compound	space group	system	method	remark	result
orthorhombic Hf0.5Zr0.5O2(100) film on an amorphous SiO2 substrate	-	O atom (bonded to 2 Si at 1.62 Å with an angle of 116°; 3.7 Å from the defect's centre; 1.7 Å into the amorphous SiO2 from the interface) at an O vacancy (charge +2; 0.6 Å into the amorphous SiO2 from the interface) in a stack	HSE06	one small model of the interface; the alloy is an ordered stand-in; includes a wider rearrangement of the stack; atoms move off their sites	ground-state IAO charge of O -0.90 e
amorphous Al2O3 on amorphous In3GaZn2O8	-	Al atom (bonded to 4 O at 1.71 to 1.84 Å; 2.7 Å from the defect's centre; 0.2 Å into the amorphous In3GaZn2O8 from the interface) at an O vacancy (charge +2; 1.2 Å into the amorphous Al2O3 from the interface) in a stack	HSE06	one small model of the interface; includes a wider rearrangement of the stack	ground-state IAO charge of Al 1.34 e
cubic beryllium selenide (BeSe)	F-43m	fully relaxed (111)[11-2] shear deformation	r²SCAN	-	strain normal to the shear plane at 42% shear strain 0.2 %; strain normal to the shear plane at 43.8% shear strain 0.5 %; strain normal to the shear plane at 44.6% shear strain 0.8 %
sapphire (aluminum(III) oxide)	-	Mg-N pair (Mg_Al–N_O), charge 0, spin 1, about C1 symmetry, nucleus: O with 3 Al at 1.83 to 1.94 Å and 1 Mg at 2.07 Å, 2.7 Å from the atom with the most spin	DD-PBE0 on HSE06 geometries	-	¹⁷O hyperfine coupling (Axx + Ayy + Azz)/3 -6.38 MHz; ¹⁷O anisotropic hfi parameter (A∥ − a)/2 -4.74 MHz; spin density integrated over the atom's Voronoi cell 0.049 electrons
diantimony tritelluride (Sb2Te3)	-	Sb knock-on, tetradymite, 140-atom cell, T = 0 K, lattice relaxed with r2SCAN+rVV10, knock-on atom with 6 Te neighbours, launched along [-1 0.13 0.87 0.07], 18° from pointing straight at a bonded neighbour, 0.9 Å miss distance from the Te atom 2.8 Å ahead, one MD trajectory, recoil energy 32.6 eV	r²SCAN molecular dynamics	-	E_pot(t = 76.83 fs) − E_pot(perfect crystal) 9.22 eV; E_pot(t = 114.05 fs) − E_pot(perfect crystal) 13.03 eV; E_pot(t = 171.54 fs) − E_pot(perfect crystal) 18.59 eV; E_pot(t = 257.06 fs) − E_pot(perfect crystal) 18.37 eV; E_pot(t = 384.06 fs) − E_pot(perfect crystal) 16.84 eV; E_pot(t = 579.06 fs) − E_pot(perfect crystal) 14.46 eV
amorphous In-Ga-Zn oxide (In:Ga:Zn = 5:1:3)	-	In atom (bonded to 5 O; to 6 O without the defect; 2.74 Å from the defect) at interstitial H (charge +1; as a hydroxyl; nearest metals In at 2.5 Å, In at 2.6 Å, Zn at 2.6 Å, In at 2.7 Å and Zn at 2.7 Å)	r²SCAN	not checked against measurements; a learned potential made the glass; without the cell's charged background, about 0.2 eV higher per unit of positive charge; with the core hole its sign may differ	initial-state In 1s core-level shift (CLS) from the mean In binding energy in the defect-free film 0.65 eV; defect-induced initial-state shift in the In 1s binding energy of the same atom 0.30 eV
the reaction MoO2Cl2* → MoOCl2* + O* on Si-terminated tetragonal MoSi2(112) precovered with 6.5 CH3 per nm²	-	1.24 nm² cell	harmonic transition-state theory on RPBE//rev-vdW-DF2	the layer has a lower arrangement that the search missed; the surface itself rearranges; the layer rearranges into a higher form than its reference, and a lower one may exist; may include a further rebuilding of the surface; may be too fast, as any rise to the separated fragments isn't counted	log₁₀ of the reaction probability per gas-surface collision at 300 °C, without blocking by the layer -11.5
bare Si(001)-(2×1) surface, biaxial strain +1.5%	-	reaction Ge2H6(g) → GeH3* + GeH3* (dissociative adsorption; the two halves go to facing atoms of two dimer rows) at whichever two nearby dimer atoms give the lowest path (bare Si and bare Si), surface cell area 2.44 nm²	transition-state theory on r²SCAN+rVV10	this method missed its lab check on barriers; a barrierless path may exist; a spin crossing wasn't calculated; the path was followed in a higher electronic state	common logarithm of the rate constant in s⁻¹ for the adsorbed reactant to cross the barrier at 800 °C 9.8; common logarithm of the rate constant in s⁻¹ for the adsorbed reactant to cross the barrier at 1000 °C 10.4
Zr_Al defect near the interface between amorphous ZrO2 and the amorphous Al2O3 beneath it	-	5-coordinated site (all O) in amorphous Al2O3, 1.0 Å away from interface 1	HSE06	one site in one model	spin-only total magnetic moment of the supercell, charge state +1 0.00 μ_B; shortest bond distance from the Zr atom, to a neighbouring O, charge state +1 1.944 Å; net atomic charge on the Zr atom from IAO population analysis, charge state +1 1.66 e
gaseous GaH(NMe3)	-	name: hydrido(trimethylamine)gallium	binary-encounter-Bethe (BEB) theory on G0W0 levels//ωB97X-D3(BJ)	not checked against measurements	electron energy at the ionization cross section maximum 70 eV
indium zinc oxide (amorphous, 1 In per 3 Zn)	-	Zn atom (neighbours O at 1.92, 1.95 and 2.03 Å; H at 1.75 Å; nearest metal Zn at 2.96 Å; 1.75 Å from the defect) at an O vacancy holding one H (charge +1; as H on metal; the missing O was bonded to 4 Zn; nearest metals Zn at 1.9 Å, Zn at 2.0 Å, Zn at 2.1 Å, Zn at 2.7 Å and Zn at 3.4 Å)	r²SCAN	such values missed their lab check; a learned potential made the glass	⁶⁷Zn quadrupole coupling constant (C_Q) -20.0 MHz; EFG asymmetry parameter η 0.23
(110) surface of germanium with every outermost atom terminated by a single hydrogen atom	-	etch step (*Ge)(*GeH)2Ge(OH) + H2O(g) + NH3(g) → (*GeH)2Ge(OH)2 + *GeH + NH3(g) (H2O breaking the Ge-Ge back bond, with NH3 as the proton's relay), 1.36 nm² supercell	r²SCAN+rVV10	this method missed its lab check on barriers; a higher saddle may lie on the way; the saddle covers only a later part of the step; the saddle covers only part of the step	Ea,rev (from adsorbed products) 0.80 eV
β-trisilicon tetranitride	-	Mg-P pair (Mg_Si–P_Si), charge 0, spin 1/2, about C1 symmetry, nucleus: N with 1 P at 1.69 Å and 2 Si at 1.78 Å, 2.9 Å from the atom with the most spin	HSE06	-	smallest-magnitude principal value of the ¹⁴N hyperfine tensor 0.52 MHz; nitrogen-14 hyperfine interaction tensor eigenvalue with the middle absolute value 0.53 MHz; principal ¹⁴N hyperfine coupling constant of largest magnitude 8.13 MHz; core contribution to A_iso(¹⁴N) -2.36 MHz
aqueous-phase Si–O bond scission in the SiO2 cluster model SiF3-OSi(OH)3 by CH3COOH	-	3 additional explicit water molecules, 1 M etchant, associative mechanism	r²SCAN-D4/SMD//B3LYP-D4	this method missed its lab check	G_rel of the reactant complex (RC) at 25 °C, with the infinitely separated reactants set to zero 7.6 kJ/mol; free energy of the Si–O bond-forming transition state TS1 relative to the isolated reactants at 25 °C 13.6 kJ/mol; G(first intermediate, adduct) − G(separated reactants) at 25 °C 10.3 kJ/mol; ΔG_TS2 relative to the free reactants (Si-O bond forming, T = 25 °C) 38.7 kJ/mol; Gibbs free energy change from the separated reactants to the second intermediate, an adduct, at 25 °C 15.5 kJ/mol; Gibbs free energy of TS3 (Si-O bond cleavage and H transfer) relative to the separated reactants at 25 °C 41.7 kJ/mol
amorphous In-Zn oxide (In:Zn = 2:1)	-	In atom (bonded to 5 O and 1 H; to 6 O without the defect; 2.26 Å from the defect) at an O vacancy holding two H (charge +2; as one H on metal and a hydroxyl; the missing O was bonded to 4 In; nearest metals In at 2.1 Å, In at 2.3 Å, In at 2.3 Å, In at 2.7 Å and Zn at 3.7 Å)	HSE06 on r²SCAN geometries	such values missed their lab check, which had only other elements; a learned potential made the glass	quadrupole coupling constant C_Q of ¹¹⁵In 282 MHz
amorphous In-Zn oxide (In:Zn = 1:1)	-	Zn atom (with a share of the trapped electrons; neighbours O at 1.91, 2.00 and 2.09 Å; nearest metal In at 2.51 Å; 3.61 Å from the defect) at interstitial H (charge -1; as a hydroxyl; nearest metals Zn at 2.5 Å, In at 2.6 Å, In at 2.8 Å, Zn at 2.8 Å and In at 3.5 Å)	r²SCAN	a learned potential made the glass; it may ionize in a larger cell; metals trap two of the electrons, and in HSE06 such forms are almost never as stable as charge +1; includes a lasting rearrangement of the glass	defect-induced increase in the s-electron population of the atom's sphere 0.06